formula & symmetry & case & method & remark & result \\
\hline
Hf$_3$TaCN$_3$ & P4/mmm & - & HISS & - & density of states within about 0.2 eV of the Fermi level 0.263 states/eV per atom \\
Ga$_2$GeTe$_4$ & C2/m & - & TASK & - & density of states within about 0.2 eV of the Fermi level 0.216 states/eV per atom \\
YRu$_2$Ga$_2$C & P4/mmm & - & LDA & - & density of states within about 0.2 eV of the Fermi level 0.510 states/eV per atom \\
Sr$_2$RuGa & R3m & +1.5% biaxial strain in the (0001) plane & WC+SOC & - & density of states within about 0.2 eV of the Fermi level 0.840 states/eV per atom; mean Fermi velocity 3.469 10⁵ m/s \\
ordered LaAuSb$_{0.5}$P$_{0.5}$ & P3m1 & - & HISS & - & density of states within about 0.2 eV of the Fermi level 0.258 states/eV per atom \\
ordered Ge$_{0.5}$SiSn$_{0.5}$C & P3m1 & - & r2SCAN-L & - & density of states within about 0.2 eV of the Fermi level 0.126 states/eV per atom \\
Sc$_3$AuZn$_3$Si$_2$ & P$\bar{6}$2m & - & PBEsol & - & density of states within about 0.2 eV of the Fermi level 0.246 states/eV per atom; shear modulus (Hill average) 69.23 GPa; Young's modulus (Hill average) 172.6 GPa; elastic constant C11 188.6 GPa; elastic constant C12 57.08 GPa; elastic constant C13 85.93 GPa \\
Sc$_2$Si & I4/mcm & - & WC & - & density of states within about 0.2 eV of the Fermi level 1.553 states/eV per atom \\
RuWCN & I4$_1$md & - & LDA & - & density of states within about 0.2 eV of the Fermi level 0.623 states/eV per atom \\
TiGaSi & Cmcm & - & LDA & - & density of states within about 0.2 eV of the Fermi level 0.504 states/eV per atom \\
KFePb$_2$O$_6$ & R3 & - & optPBE-vdW & not the ground state & density of states within about 0.2 eV of the Fermi level 0.231 states/eV per atom; spin polarisation near the Fermi level 15.20 %; largest spin moment on one atom 2.138 μB \\
YTiGe & P4/nmm & on the lattice of YZrGe & r2SCAN & - & density of states within about 0.2 eV of the Fermi level 0.960 states/eV per atom \\
Ta$_2$NbC$_2$Si & I4mm & - & rev-vdW-DF2 & - & density of states within about 0.2 eV of the Fermi level 0.249 states/eV per atom \\
HfIrCuIn & F$\bar{4}$3m & - & rMS-RPBEl & - & density of states within about 0.2 eV of the Fermi level 0.577 states/eV per atom; mean Fermi velocity 4.569 10⁵ m/s \\
Sc2PdCu & P4/mmm & - & r2SCAN+rVV10 & - & density of states within about 0.2 eV of the Fermi level 0.696 states/eV per atom; mean Fermi velocity 5.304 10⁵ m/s \\
Sn$_3$TeS$_2$Se$_3$ & P3m1 & - & optB88-vdW & - & density of states within about 0.2 eV of the Fermi level 0.200 states/eV per atom \\